Calculated properties

NbWB [Cmcm], (001) surface plane, 7.9 Å thick layer by DFT-r2SCAN → density of states within about 0.2 eV of the Fermi energy 0.592 states/eV per atom
Mg3ZrCu4 [R-3m], (10-10) surface plane, 3.8 Å thick layer by DFT-PBEsol → density of states within about 0.2 eV of the Fermi energy 0.698 states/eV per atom
Hf2IrSi2 [P4/mbm] by optPBE-vdW → density of states within about 0.2 eV of the Fermi energy 0.408 states/eV per atom
SrMgAuAg [R3m], (11-20) surface plane, 14.0 Å thick layer by DFT-r2SCAN → density of states within about 0.2 eV of the Fermi energy 0.440 states/eV per atom
YZn3, (001) surface slab, around 10 angstroms thick, outermost zinc swapped out for cadmium by DFT-PBEsol (remark: doubtful) → density of states within about 0.2 eV of the Fermi energy 0.522 states/eV per atom
Ca3Ir2Zn3 [Cmcm], (001) surface, 14.8 Å film by DFT-r2SCAN → density of states within about 0.2 eV of the Fermi energy 0.227 states/eV per atom
Pd8Cu, (110) surface slab, ~12 Å thick ({100} of the parent cubic lattice), outermost Pd replaced by Pt by DFT-PBEsol → density of states within about 0.2 eV of the Fermi energy 1.659 states/eV per atom
Zr4PdAu [P4/mmm], (110) surface, 4.7 Å film by vdW-DF3-opt2 → density of states within about 0.2 eV of the Fermi energy 1.416 states/eV per atom
purple plague (AuAl2), (311) surface plane, 12.7 Å thick layer by vdW-DF2 → density of states within about 0.2 eV of the Fermi energy 0.451 states/eV per atom
Sc3VRu4 [P4/mmm] by DFT-r2SCAN → density of states within about 0.2 eV of the Fermi energy 0.424 states/eV per atom
Co3Ga2Al2 [R-3m] by HISS → density of states within about 0.2 eV of the Fermi energy 0.475 states/eV per atom
MgGa2 [P63/mmc], (0001) surface, 6.8 Å film by optB86b-vdW (remark: doubtful: the cells may differ in a second way, such as a distortion that only some of them made, so their differences needn't come from the stated change) → density of states within about 0.2 eV of the Fermi energy 0.391 states/eV per atom